## (11-20) Pd2AsTe surface in P-6m2, d_slab = 4.0 Å
r2SCAN results
specific surface energy: 0.40 J m⁻²

## ZrMoN in P4/nmm, (101) surface, 11.8 Å film
PET-OMAD-S (machine-learned potential) results
specific surface energy: 3.10 J m⁻²

## (010) TiNi5 surface in Cmmm, d_slab = 21.1 Å
SevenNet-l3i5 (machine-learned potential) results
specific surface energy: 1.78 J m⁻²

## (101) BaMgAu surface in P4/nmm, d_slab = 15.9 Å
PBEsol results
specific surface energy: 0.70 J m⁻²

## BaMgO2 in Pnma, (010) surface, 8.7 Å film
HSE06 results
remark: doubtful: it includes the strain energy of another functional's geometry
specific surface energy: 1.16 J m⁻²

## InAlSb2 in P-4m2, (100) surface, 11.2 Å film
r2SCAN results
specific surface energy: 0.54 J m⁻²

## Cu2SnTe3 in Imm2, (010) surface, 6.4 Å film
PET-OMat-S (machine-learned potential) results
specific surface energy: 0.27 J m⁻²

## (100) CaIr2SiGe surface in I4mm, d_slab = 4.1 Å
PET-OMat-S (machine-learned potential) results
specific surface energy: 1.51 J m⁻²

## (11-20) ordered In0.4Al0.6P0.8Sb0.2 surface in R3m, d_slab = 6.1 Å
PET-MAD-S 1.6 (machine-learned potential) results
specific surface energy: 0.78 J m⁻²

## (100) Li4OBr2 surface in I4/mmm, d_slab = 7.8 Å
HSE06 results
specific surface energy: 0.34 J m⁻²

## (110) CaLa4Ag5 surface in P4/mmm, d_slab = 7.8 Å
r2SCAN results
specific surface energy: 0.80 J m⁻²

## (100) SrAuP surface in Cmc21, d_slab = 12.0 Å
LDA results
remark: doubtful: it includes the strain energy of another functional's geometry
specific surface energy: 0.62 J m⁻²

## Sc5As4Se in Immm, (010) surface, 10.8 Å film
MACE-MPA-0 (machine-learned potential) results
specific surface energy: 0.70 J m⁻²

## (11-20) InAlNSb surface in P3m1, d_slab = 3.9 Å
TM results
remark: doubtful: it includes the strain energy of another functional's geometry
specific surface energy: 0.33 J m⁻²

## (110) Ti8Ir2Ga surface in C2/m, d_slab = 12.3 Å
PBEsol results
specific surface energy: 2.19 J m⁻²

## (110) ordered PdIn0.5Ga0.5 surface in P4/mmm, d_slab = 10.9 Å
r2SCAN results
specific surface energy: 0.89 J m⁻²

## HfNb2P in Cmcm, (010) surface, 9.8 Å film
r2SCAN+SOC results
remark: doubtful: it includes the strain energy of another functional's geometry
specific surface energy: 2.42 J m⁻²

## Ga3Al2P5 in Imm2, (100) surface, 7.7 Å film
mBEEF results
remark: doubtful: it includes the strain energy of another functional's geometry
specific surface energy: 0.88 J m⁻²

## (100) SrRhNiGa2 surface in I-4m2, d_slab = 6.2 Å
vdW-DF3-opt2 results
remark: doubtful: it includes the strain energy of another functional's geometry
specific surface energy: 1.28 J m⁻²

## (010) Na2HOBr surface in P21/m, d_slab = 7.4 Å
HISS+SOC results
remark: doubtful: it includes the strain energy of another functional's geometry
specific surface energy: 0.29 J m⁻²

## (100) YNiF5 surface in C2/c, d_slab = 8.1 Å
r2SCAN results
remark: not the ground state
specific surface energy: 0.94 J m⁻²

## (100) SrCo2GeN surface in Cmcm, d_slab = 7.8 Å
PBEsol results
specific surface energy: 1.60 J m⁻²

## (100) HfRuPdGa surface in I-4m2, d_slab = 6.3 Å
HSE06 results
remark: doubtful: it includes the strain energy of another functional's geometry
specific surface energy: 2.10 J m⁻²

## (110) Pd7Al3 surface in C2/m, d_slab = 3.9 Å
r2SCAN+D3(BJ) results
remark: doubtful: it includes the strain energy of another functional's geometry
specific surface energy: 2.07 J m⁻²

## (10-11) ilmenite-type NaMnCl3 surface, d_slab = 5.4 Å
PET-OMat-S (machine-learned potential) results
specific surface energy: 0.18 J m⁻²

## (001) Ni2Cu surface in C2/c, d_slab = 6.1 Å
PBEsol results
specific surface energy: 2.03 J m⁻²

## stishovite (SiO2) in P42/mnm, (100) surface, d_slab = 8.4 Å
r2SCAN results
specific surface energy: 1.38 J m⁻²
experiment: SiO2 (amorphous): mean surface energy = 0.26 J/m² (296 K, total surface energy (enthalpy), heat of solution)

## NaLiZnSe2 in C2/m, (110) surface, 7.6 Å film
PBEsol results
specific surface energy: 0.54 J m⁻²

## (110) Nb2CrRu surface in P4/mmm, d_slab = 4.4 Å
MACE-MPA-0 (machine-learned potential) results
specific surface energy: 2.00 J m⁻²

## MgTiZn in P4/nmm, (100) surface, 7.9 Å film
HSE06 results
remark: doubtful: it includes the strain energy of another functional's geometry
specific surface energy: 1.38 J m⁻²

## SrPdAgAs2 in P4/nmm, (100) surface, 6.6 Å film
HSE06 results
remark: doubtful: it includes the strain energy of another functional's geometry
specific surface energy: 0.88 J m⁻²

## (001) Ti2Mo surface in I4/mmm, d_slab = 9.4 Å
PET-OMAD-S (machine-learned potential) results
specific surface energy: 1.41 J m⁻²